When intermetallic Ta₂WMo in P4/mmm is calculated with optB88-vdW, the formation energy per atom is -0.16 eV atom⁻¹. We ran PBEsol on the cesium lithium zinc oxide CsLiZnO₂ in P3m1 and found that its lowest zone-centre optic mode frequency (negative when imaginary) is 62.40 cm^-1, its mean high-frequency relative permittivity is 4.310, its directionally averaged lattice thermal conductivity κL at 300 K is 3.612 W/m·K, its lattice thermal conductivity κ⊥ (normal to c) at 300 K is 4.169 W/m·K, its phonon thermal conductivity along the c-axis at 300 K is 2.499 W/m·K and its Tr(κL)/3 at 300 K with zero isotopic mass variance is 3.625 W/m·K. We ran PBEsol on intermetallic Ba₂IrCu in R3m ((0001) biaxial strain, ε = +0.75%) and found that its lowest zone-centre optic mode frequency (negative when imaginary) is 58.02 cm^-1. We ran r2SCAN on NbW3 in P4/mmm and found that its B0 is 282 GPa. We ran BEEF-vdW on Re₂TaS₅Se in P3m1 and found that its atomic volume is 20.1 Å3/atom. We ran BLYP on caesium peroxide (CsO) in Immm and found that its directionally averaged hole effective mass (harmonic mean) is 2.079 m0. We ran r2SCAN on the yttrium thallium selenide YTlSe₂ in P6₃/mmc ((0001) biaxial strain, ε = +1%) and found that its atomic volume is 29.5 Å3/atom. We ran MS-B86bl on yttrium(II) oxide (YO) in P6₃/mmc (remark: doubtful) and found that its Fermi velocity averaged over the Fermi surface is 3.725 10⁵ m/s. When anatase titanium(IV) oxide in I4₁/amd ((100) biaxial strain, ε = -2%) is calculated with r2SCAN, the strain energy per atom is 10.32 meV per atom and the avg. in-plane stress (+ = tension) is -7.236 GPa. When intermetallic Co₂Fe₃ in C2/m is calculated with PBEsol, the electronic density of states near the Fermi level (within about 0.2 eV) is 0.812 states/eV per atom, the spin polarization around the Fermi energy is -53.95 % and the maximum local spin moment is 2.578 μB. When intermetallic Sc₂AgCu in Cmcm is calculated with r2SCAN, the calculated band-gap energy is 0.00 eV. We ran r2SCAN on CdHOBr in P6₃mc ((0001) biaxial strain, ε = +4.5%) and found that its unit cell dimension a is 3.936 Å, its cell length c is 10.07 Å, its D_calc is 5.146 g/cm³, its mean distance to the closest neighbouring atom is 1.773 Å, its shortest Cd–neighbor distance in the first coordination shell is 2.353 Å and its longest Cd–neighbour distance in the first coordination sphere is 2.353 Å. When the yttrium gold silicide YAuSi in P-62m is calculated with LDA (VWN), the electronic density of states near the Fermi level (within about 0.2 eV) is 0.190 states/eV per atom. When intermetallic Pd₉Ag₂Au in P-3m1 is calculated with LDA (remark: doubtful: it includes the strain energy of another functional's geometry), the ΔH_mix relative to Pd₃Ag (Pm-3m) and Pd₃Au (Pm-3m) is -3.140 meV per atom. When Be2Zn3CdSe3STe2 in P1 is calculated with PET-MAD-S 1.6+D3(BJ) (machine-learned potential), the B0 is 61 GPa. When FeC2N2SeS in Cm is calculated with optB86b-vdW (remark: not the ground state; doubtful: it includes the strain energy of another functional's geometry), the formation energy per atom is 0.23 eV atom⁻¹. When AsH in Cm is calculated with HSE06+D3(BJ), the calculated band-gap energy is 0.53 eV. When Al2Se5 in I4/m (-2% uniaxial strain along [100]) is calculated with r2SCAN (remark: without LO-TO splitting), the highest Γ-point phonon frequency is 414 cm^-1. When MnCo4InGa2 in Pmmm is calculated with SevenNet-l3i5 (machine-learned potential) (remark: doubtful: it relaxed to a cell whose proportions differ from the given one's by over 8%), the atomic volume is 13.0 Å3/atom. When copper aluminium ditelluride (CuAlTe₂) in R3m (ε = +4.5% along [1-100], all other strain components zero) is calculated with PBEsol, the electronic density of states near the Fermi level (within about 0.2 eV) is 0.113 states/eV per atom, the strain energy per atom is 14.30 meV per atom and the axial stress under uniaxial loading (tensile positive) is 3.704 GPa. We ran r2SCAN on intermetallic HfNbV₄ in F-43m (remark: without LO-TO splitting) and found that its highest Γ-point phonon frequency is 295 cm^-1. When HgCd₃Sb₄As₄ in R3m ((0001) biaxial strain, ε = +3%) is calculated with r2SCAN, the calculated band-gap energy is 0.00 eV. We ran PBEsol on molybdenum diboride (MoB₂) in I4₁/amd (remark: without LO-TO splitting) and found that its highest Γ-point phonon frequency is 796 cm^-1. We ran rMS-RPBEl on ε-InAu₃ (external pressure of 9 GPa) and found that its electronic density of states near the Fermi level (within about 0.2 eV) is 0.283 states/eV per atom. When intermetallic Al₃Ga in Pm-3m is calculated with optPBE-vdW, the lowest zone-centre optic mode frequency (negative when imaginary) is 100.5 cm^-1. We ran r2SCAN+SOC on Ir in Cmcm and found that its electronic density of states near the Fermi level (within about 0.4 eV) is 1.159 states/eV per atom. We ran revTPSS on intermetallic NbTaAl₁₀ in P312 and found that its calculated band-gap energy is 0.00 eV. When BiIn₄Sb₃S₁₂ in Pm is calculated with r2SCAN+D3(BJ)-ATM, the atomic volume is 23.8 Å3/atom. We ran PET-OMAD-S (machine-learned potential) on intermetallic NbW in Pmm2 and found that its formation energy per atom is 0.09 eV atom⁻¹. We ran PBEsol on intermetallic Ti₃Mg₂ in R-3m ((0001) biaxial strain, ε = -0.8%) and found that its magnetic moment per atom is 0.39 μ_B/atom. We ran r2SCAN+SOC on MoCu in P63/mmc and found that its electronic density of states near the Fermi level (within about 0.2 eV) is 1.127 states/eV per atom and its Fermi velocity averaged over the Fermi surface is 2.635 10⁵ m/s. When intermetallic ZnPdNiIn in F-43m is calculated with BLYP, the formation energy per atom is -0.22 eV atom⁻¹.